Computed values

| Compound | Space group | Case | Theory | Remark | Result |
|---|---|---|---|---|---|
| free pair of neutral yttrium and molybdenum atoms | - | lowest-energy state found, separate α and β spatial orbitals | scalar-relativistic r2SCAN | - | S² expectation value at an internuclear distance of 0.7 Å 0.75; S² expectation value at an internuclear distance of 0.8 Å 0.75; S² expectation value at an internuclear distance of 0.9 Å 0.76; S² expectation value at an internuclear distance of 1 Å 0.76; S² expectation value at an internuclear distance of 1.1 Å 0.75; S² expectation value at an internuclear distance of 1.2 Å 0.75 |
| non-crystalline In–Ga–Zn oxide with [In]:[Ga]:[Zn] = 3:1:2 | - | Ga atom (bonded to 4 O; 3.65 Å from the defect) at an O vacancy (charge +2; the missing O was bonded to 1 In, 1 Ga and 2 Zn; nearest metals Ga at 1.9 Å, In at 2.4 Å, Zn at 2.4 Å, Zn at 2.9 Å and Zn at 3.0 Å) | r2SCAN | not checked against measurements; a learned potential made the glass; includes a lasting rearrangement of the glass; without the cell's charged background, about 0.2 eV higher per unit of positive charge; with the core hole its sign may differ | initial-state gallium 1s core-electron binding energy minus its mean value in the film without defects 0.04 eV; initial-state Ga 1s core-level shift (CLS) from the same atom's binding energy in the pristine structure 0.37 eV |
| a-InGaZnO₄ obtained at a quenching rate of 270 K ps⁻¹ | - | In atom (bonded to 6 O; 3.49 Å from the defect) at an O vacancy holding one H (charge +1; as H on metal; the missing O was bonded to 2 In and 1 Ga; nearest metals Ga at 1.9 Å, In at 2.1 Å, In at 2.5 Å, Ga at 3.5 Å and In at 3.5 Å) | LAK on r2SCAN geometries | such values missed their lab check, which had only other elements; a learned potential made the glass | QCC C_Q for In-115 -208 MHz |
| Pca21-phase HfO₂ with W on 12.5% and vacancies on 6.25% of the cation sites, the vacancies compensating the dopant charge | - | stress-free, one Hf₂₆W₄O₆₄ SQS, homogeneous ferroelectric reversal along the tetragonal-mediated path | HSE06 on r2SCAN+rVV10 geometries | the tetragonal structure is distorted | computed band gap (at the transition state) 2.80 eV |
| gaseous Nb(OEt)2 | - | name: diethoxoniobium | ωB97M-V without VV10//ωB97X-D3(BJ) | - | μ_tot 0.24 D |
| gas-phase reaction PMe2(OSiMe3) → PMe2 + OSiMe3 | - | - | PBE0-D3(BJ) | - | length of the P-O bond to the dissociating ligand before dissociation 1.647 Å; summed Wiberg-Mayer bond order to the departing ligand 0.82; relaxed stretching force constant of the bond being broken 405 N/m; q_Bader(leaving ligand) in the reactant -0.77 e; bond snapping energy (electronic, unrelaxed fragments) 412 kJ mol⁻¹ |
| free pair of neutral sodium and phosphorus atoms | - | lowest-energy state found, separate α and β spatial orbitals | scalar-relativistic r2SCAN | - | difference between the numbers of majority- and minority-spin electrons at 1.8 Å 2; difference between the numbers of majority- and minority-spin electrons at 2 Å 2; difference between the numbers of majority- and minority-spin electrons at 2.2 Å 2; difference between the numbers of majority- and minority-spin electrons at 2.4 Å 2 |
| a-Al₂O₃/a-InGa₃Zn₂O₈ interface with a nearby oxygen vacancy | - | d = 4.9 Å from interface 1 into a-InGa₃Zn₂O₈, first shell 1 Ga / 1 In / 1 Zn | HSE06 | one site in one model | total spin magnetic moment (q = 0) 0.00 μB; shortest Zn–In separation across the vacancy, charge state 0 2.94 Å |
| thermal atomic layer deposition of Ir on Ir(211) from IrF₆ and Si₂H₆, with IrF₆ dosed first | - | doses: 10 Pa for 2 s then 100 Pa for 10 s, with 5 s purges | a mean-field microkinetic model on optB88-vdW//rev-vdW-DF2 (worse than guessing on published processes) | this model missed its lab check; every site acts as a step edge in the model; some by-products' volatility is assumed; etching; that may be false, as this functional puts deposition too far uphill | net Ir GPC at 300 °C -9300 atoms/nm²; net Ir GPC at 400 °C -40000 atoms/nm² |
| tin-doped ZrO₂, antipolar orthorhombic phase (Pbca), dopant concentration 25% of cation sites | - | stress-free, Zr₂₄Sn₈O₆₄ SQS supercell, one configuration | r2SCAN+rVV10 | - | mean q_B(Sn) 2.60 e; mean q_B(Zr) 2.69 e; mean q_B(O) -1.33 e |
| Si-doped wurtzite AlN with Si on 6.25% of cation sites and charge-compensating vacancies on 2.08% of cation sites | - | (0001) thin film under -3% biaxial strain, one quasirandom Al₄₄Si₃N₄₈ supercell, monodomain state | LDA | not checked against measurements | stiffness coefficient C11 439 GPa; stiffness coefficient C12 184 GPa; stiffness coefficient C13 114 GPa; stiffness coefficient C33 447 GPa; stiffness coefficient C44 98 GPa |
| bixbyite In2O3 | Ia-3 | Cl on O's site, charge +1 | PBEsol | - | on-site force constant of Cl along the softest direction 5.3 eV/Å²; on-site force constant of Cl along the intermediate principal axis 6.4 eV/Å²; on-site force constant of Cl along the stiffest direction 16.6 eV/Å² |
| cyclo[C(CH₂CH₃)CH₂CH₂CH₂CHCH]_ads → cyclo[C(CH₂CH₃)CH₂CH₂CHCHCH]_ads + H_ads at the molybdenum (321) surface | - | - | RPBE//rev-vdW-DF2 | - | intrinsic activation energy of the surface step, from the adsorbed reactant 0.94 eV |
| ordered Hf₀.₅Zr₀.₅O₂ | P1̄ | B_Hf, atomically ordered alloy | DD-RSH-CAM | - | shortest B–O bond length, q = +3 1.38 Å; off-center distance of the B dopant, charge state +3 1.29 Å; shortest B–O bond length, q = 0 1.35 Å; off-center distance of the B dopant, charge state 0 1.32 Å; shortest B–O bond length, q = -1 1.35 Å; off-center distance of the B dopant, charge state -1 1.30 Å |
| non-crystalline In–Ga–Zn oxide with [In]:[Ga]:[Zn] = 1:2:1 | - | Ga atom (bonded to 4 O; 3.60 Å from the defect) at interstitial H (charge -1; as H on metal; nearest metals Zn at 1.5 Å, Ga at 2.1 Å, In at 3.3 Å, Zn at 3.4 Å and Ga at 3.5 Å) | HSE06 on r2SCAN geometries | such values missed their lab check; a learned potential made the glass; usually not the lowest form at this charge; includes a lasting rearrangement of the glass | ⁷¹Ga quadrupolar coupling constant C_Q -15.6 MHz |
| the gas-phase dissociative electron attachment e⁻ + TaEtCl3 → TaCl3 + C2H5⁻ | - | - | r2SCAN-D4//ωB97X-D3(BJ) | not checked against measurements; a ground state's spin is unsure | reaction threshold energy from thermochemistry at 0 K 3.01 eV |